At the r²SCAN level, Sn dissolved in hexagonal Zr [P6_3/mmc, hexagonal] (remark: this method missed its lab check on differences between solutes) shows a Q_vac (equilibrium, from the most stable site) of 3.13 eV.
At the PBE0-D3(BJ) on r2SCAN+rVV10 geometries level, the reaction Si-O + HCl → Si-Cl + H-O of one molecule with one Si-O bond in SiOCN (amorphous, 11 at% H, model formula Si40O40N18C10H14) (at a single typical bond 1.66 Å long, where the attacked Si has 2 Si–O, 1 Si–N and 1 Si–C bonds and the leaving O has 2 O–Si bonds 120° apart) (remark: the glass is a bond-switching model; the highest of 2 saddles) shows a computed Γ-point band gap of the cell at the transition state of 6.21 eV.
At the TASK level, interstitial oxygen close to the interface of a-HfO2 on 1L MoS2 (distance to interface 2 = 3.7 Å, in a-HfO2, local coordination 1 Hf + 1 O at q = +1, 3 Hf at q = -2) (remark: one site in one model; the defect moves or rebonds away from this site; not converged with the cell's size; its depth differs with its charge; the same calculation in HSE06 missed its lab check) shows an effective correlation energy U_eff at charge state 0 of 2.21 eV and an effective correlation energy U_eff at charge state -1 of -1.05 eV.
At the r2SCAN on r2SCAN+rVV10 geometries level, a surface Ir atom (bonded to 9 Ir, and to Ti of the adsorbate; 0.1 Å above the adsorbate-free surface's top heavy atom) beside the adsorbed product of the step Ti(NMe2)4 → Ti(NMe2)3* + NMe2* on clean (111) surface of iridium (0.98 nm⁻² coverage) (remark: the product may have lower forms) shows a Q_Bader of Ir (ground state) of -0.37 e and a Bader charge of Ir with the core hole (hole charge included) of -0.49 e.
According to r2SCAN molecular dynamics, the recoil ejection of O from the surface of clean Al(110) surface after addition of 17.8 O/nm² (one trajectory with 10.77 eV imparted along the outward normal to the topmost atom, O, held to the surface by 2 O-Al bonds, 0.90 nm² surface cell at 0 K) has a magnetisation integrated within the O's atomic spheres at t = 4.84 fs of 0.00 μ_B, a magnetisation integrated within the O's atomic spheres at t = 10.46 fs of 0.00 μ_B, a magnetisation integrated within the O's atomic spheres at t = 16.51 fs of 0.00 μ_B, a magnetisation integrated within the O's atomic spheres at t = 26.49 fs of 1.12 μ_B, a magnetisation integrated within the O's atomic spheres at t = 39.3 fs of 1.15 μ_B and a magnetisation integrated within the O's atomic spheres at t = 55.28 fs of 1.25 μ_B.
According to rev-vdW-DF2, atomic boron incorporated interstitially just below the (10-11)-oriented Ru surface (1.5 × 10¹⁴ B atoms/cm², most stable position down to a depth of 2.15 Å) (remark: a host atom moved far off its site) has a ν_min(B) (lowest of 3 modes, fixed host) of 312 cm-1, a B vibrational frequency (second highest of three modes, frozen lattice) of 363 cm-1 and a B local vibrational mode (LVM) frequency, highest of three, host frozen of 656 cm-1.
According to LAK on r2SCAN geometries, an O atom (bonded to 3 Zn; to 4 Zn without the defect; 3.65 Å from the defect) at an O vacancy (charge +2; the missing O was bonded to 1 In, 1 Ga and 2 Zn; nearest metals Zn at 2.2 Å, Ga at 2.3 Å, Zn at 2.4 Å, In at 2.6 Å and Zn at 3.4 Å) in amorphous oxide with a metal composition of In:Ga:Zn = 2:1:3 (remark: such values missed their lab check; a learned potential made the glass) has a ¹⁷O C_Q of 1.91 MHz.
At the RPBE at r2SCAN's lattice level, substitutional hafnium on the yttrium site complexed with substitutional silicon on the yttrium site in cubic Y2O3 [Ia-3, cubic] (charge 0, C1 symmetry, local vibrational mode: the 2nd highest of 3, mainly a stretch of O-Si) (remark: its lab check passed, but had no case like this) shows a harmonic vibrational frequency of 733 cm-1.
According to PBEsol on HSE06 geometries, substitutional iridium on the zinc site in B4 ZnO (charge +2, spin 1/2, about Cs symmetry, nucleus: O with 3 Zn at 2.01 to 2.03 Å and 1 Ir at 2.07 Å, 2.07 Å from the atom with the most spin) (remark: sensitive to the k-mesh) has a ¹⁷O CQ of -4.12 MHz and an atomic spin population (Voronoi partitioning) of 0.014 electrons.
According to PBE0-D3(BJ)//ωB97X-D3(BJ), the gas-phase dissociative ionization e⁻ + Co(CO)2(NO)(PMe3) → Co(CO)(NO)(PMe3)⁺ + CO + 2 e⁻ (remark: not checked against measurements) has a thermochemical threshold Eth(0 K) of 8.00 eV.
According to r²SCAN, MgZnO2:Sb (Pmc2₁, No. 26) with Sb substituting for 3.12% of the Mg (6.6×10²⁰ cm⁻³) (ordered alloy supercell, periodic charge-neutral doping, pristine r2SCAN lattice constants) (remark: not checked against measurements) has a SOC-induced change in EF − E_CBM (undoped host, rigid-band approximation, same electron concentration) of 0.000 eV.
At the LAK on r2SCAN geometries level, an O atom (bonded to 3 In; 3.82 Å from the defect) at interstitial H (charge -1; as H on metal; nearest metals Ga at 1.7 Å, In at 2.0 Å, Ga at 2.6 Å, In at 3.6 Å and Ga at 3.7 Å) in amorphous In-Ga oxide (In:Ga = 3:1) (remark: such values missed their lab check; a learned potential made the glass; usually not the lowest form at this charge) shows a ¹⁷O C_Q of 4.68 MHz.